Within LDA, GaAl$_{2}$P$_{3}$ in P3m1, no. 156 (at the lattice parameters of GaAl$_{2}$As$_{3}$) is found to have a calculated VBM–CBM gap of 1.4 eV.

ordered InSe$_{0.25}$S$_{0.75}$ in Pm, no. 6 was studied in GW (G₀W₀@PBE), where its calculated VBM–CBM gap equals 1.3 eV.

Within HSEsol, CdHgSeTe in P3m1, no. 156 ((0001) in-plane biaxial strain of -2%) is found to have a calculated VBM–CBM gap of 0.0 eV.

Within GW (G₀W₀@PBE), NaTaN$_{2}$ in R$\bar{3}$m, no. 166 is found to have a calculated VBM–CBM gap of 2.0 eV.

Ge$_{2}$SiN$_{4}$ in I$\bar{4}$2d, no. 122 ((001) in-plane biaxial strain of +2%) was studied in HSE06@PBE, where its calculated VBM–CBM gap equals 3.7 eV.

Within GGA-PBE, SnAl$_{2}$ in Immm, no. 71 ((010) in-plane biaxial strain of +0.8%) is found to have a calculated VBM–CBM gap of 0.0 eV.

ordered ZnSe$_{0.25}$S$_{0.75}$ in P$\bar{4}$3m, no. 215 was studied in r²SCAN+rVV10, where its calculated VBM–CBM gap equals 2.4 eV.

As measured, HgS (P3121) has a band gap of 2.0 eV (α (cinnabar, hexagonal)). Within r²SCAN, mercury sulfide (HgS) in P3$_{1}$21, no. 152 is found to have a calculated VBM–CBM gap of 0.0 eV.

Within r²SCAN, W$_{6}$Mo in Fmmm, no. 69 ((010) in-plane biaxial strain of -1%) is found to have a calculated VBM–CBM gap of 0.0 eV.

Within GGA-PBE, PtNiGeSi in Pmc2$_{1}$, no. 26 ([001]–[100] shear strain: +2.25%) is found to have a calculated VBM–CBM gap of 0.0 eV.

Hf3GeO8 in Pmmm was studied in GGA-PBE, where its calculated VBM–CBM gap equals 1.5 eV.

SnBi$_{4}$Te$_{7}$ in P$\bar{3}$m1, no. 164 was studied in HSE06@PBE (remark: doubtful: the step to a band edge, which was taken from another method's bands, may not hold here), where its calculated VBM–CBM gap equals 0.6 eV.